First-principles data

## pyrite-type PdS₂
SCAN results
remark: doubtful: it includes the strain energy of another functional's geometry
relative energy vs. the Pbca polymorph: 80.08 meV per atom